crystal & space group & case & theory & remark & specific surface energy [J m⁻²] \\
\hline
orthorhombic MgCdO2 & No. 33 & (120) surface & r2SCAN & - & 1.18 \\
cubic Ga8SbAs7 & No. 216 & (331) surface & r2SCAN & may be polar & 0.85 \\